Simulation summary

Crystal & Symmetry & Case & Method & Remark & Result & lab value \\
\hline
ScGe2SbSe5 & P3m1 & sheet, 1 layer & DFT-LDA & - & hole effective mass mh* harmonically averaged over directions 0.313 m₀ & - \\
Mg4SnGeSi2N8 & P1 & - & GLLB-SC & doubtful & hole effective mass mh* harmonically averaged over directions 2.253 m₀ & - \\
CdAl2SO3 & R-3m & - & r²SCAN & - & hole effective mass mh* harmonically averaged over directions 1.028 m₀; energy of mixing ΔE_mix (reference states: CdAl2O4 and CdAl2S4, both in space group Fd-3m) 182.8 meV per atom & - \\
SnSi3SSe7 & P1 & - & r²SCAN & - & hole effective mass mh* harmonically averaged over directions 1.203 m₀; energy of mixing ΔE_mix (reference states: Sn4SSe7 and Si4SSe7, both in space group C2) 0.204 meV per atom & - \\
NaLi3ScNbN4 & Pm & - & GGA-PBEsol & doubtful & hole effective mass mh* harmonically averaged over directions 0.660 m₀ & - \\
K2Pb2Si2O7 & P-3 & - & r²SCAN & doubtful & hole effective mass mh* harmonically averaged over directions 2.598 m₀ & - \\
Ga2SeS & P63mc & sheet, 1 layer & PBE+D3(BJ) & - & hole effective mass mh* harmonically averaged over directions 3.194 m₀ & - \\
1T-SnSe2 & - & nanosheet, 4 ML & PBE+D3 & - & hole effective mass mh* harmonically averaged over directions 1.017 m₀ & - \\
rhombohedral Bi2Te3 & R-3m & - & r2SCAN+D3(BJ) & - & hole effective mass mh* harmonically averaged over directions 0.160 m₀ & hole mass 0.21 m_e (300 K) \\
Mg2Zn2S3Te & Amm2 & - & GGA-PBE & - & hole effective mass mh* harmonically averaged over directions 0.421 m₀; GH 22.00 GPa; Young's modulus E in the Hill approximation 57.98 GPa; maximum zone-centre phonon frequency ω_max of the modelled cell 371.4 cm-1; energy of mixing ΔE_mix (reference states: Zn4S3Te and Mg4S3Te, both in space group Amm2) 9.089 meV per atom; ν (Hill average) 0.318 & - \\
Mg5ZnSi2O10 & C2/m & - & GGA-PBE & - & hole effective mass mh* harmonically averaged over directions 3.663 m₀ & - \\
TiSn2S6 & C2/m & nanosheet, 1-layer slab & DFT-LDA & - & hole effective mass mh* harmonically averaged over directions 0.271 m₀ & - \\